{"compound": "Na2CaTiO4", "space_group": "I-42m", "method": "HSE06", "computed Eg^dir [eV]": 5.41}
{"compound": "NaAu4Hg2", "space_group": "No. 166", "method": "PBE", "net magnetization [μB per atom]": 0.0}
{"compound": "TlSe-type InGaSe2", "method": "r2SCAN+rVV10", "E_f [eV/atom]": -0.4}
{"compound": "CsPH2", "space_group": "No. 38", "method": "r2SCAN+rVV10", "orientation-averaged dn/dp [10⁻³ per GPa]": 54.23, "maximum stress-optic constant C [per TPa]": 19.7, "maximum M2 (longitudinal acoustic mode) [10⁻¹⁵ s³/kg]": 89.57, "highest value of the Brillouin figure n⁷p²/(ρv) [10⁻⁹ m² s/kg]": 914.4}